DFT results

- V_O–H complex near the a-HfO₂/a-Al₂O₃ interface, 0.9 angstroms inside the Al₂O₃ (amorphous) from interface 1: DFT-HSE06 (remark: one site in one model; includes a wider rearrangement of the stack; not checked against measurements) H binding energy relative to interstitial H 4.6 Å into a-Al₂O₃, positive if bound, EF at the CBM of a-HfO₂ 0.74 eV
- missing O atom with H added near the Al₂O₃/4H-SiC(0001) interface, depth 0.8 Å in a-Al₂O₃ from interface 1, on Si-face 4H-SiC (0001): DFT-HSE06 (remark: one site in one model; a lower structure may be missing; the passivant doesn't stay bonded at the defect; not checked against measurements) binding energy (positive if bound) relative to interstitial H 4.6 Å into the amorphous Al2O3 (Fermi level at the VBM of 4H-SiC) 0.65 eV